ZrPd5In4 (P4/mmm), (101) surface, 6.5 Å film / PET-MAD-S 1.6 (machine-learned potential) / γ_surf: 1.37 J m-2
tetragonal MgZr2Mo(110) (P4/mmm), 9.6-Å-thick slab / r2SCAN+SOC / density of states N(E) averaged over approximately EF ± 0.2 eV: 1.079 states/eV per atom
orthorhombic FeCo2Ge2 (Pmma) / DFT-r2SCAN (remark: doubtful: it includes the strain energy of another functional's geometry) / formation energy from the elements: -0.06 eV/atom
orthorhombic PbCd3Se3Te (Pmm2), antimony-on-tellurium substitution, substituted fraction x = 1/4 / DFT (LDA) (remark: doubtful: it includes the strain energy of another functional's geometry) / substitutional energy: 1.48 eV
hexagonal Zr6PdSe2(10-10) (P-62m), 19.3-Å-thick slab / PET-MAD-S 1.6 (machine-learned potential) / γ_surf: 1.23 J m-2
orthorhombic SnGe11 (C222), neutral germanium self-interstitial, 24-atom cell, Sn-rich growth conditions / PET-OMAD-S (machine-learned potential) / E_form: 2.61 eV
SrPbSe2 (P4/mmm) / PET-MAD-S 1.6 (machine-learned potential) / G_Hill: 27.68 GPa / VRH-averaged elastic modulus E: 69.66 GPa / C11: 83.84 GPa / C12: 45.69 GPa / C13: 14.82 GPa / C33: 113.8 GPa
orthorhombic In2AlN2As (Imm2), mercury-on-indium substitution, substituted fraction x = 1/10 / DFT-r2SCAN / substitutional energy: 2.08 eV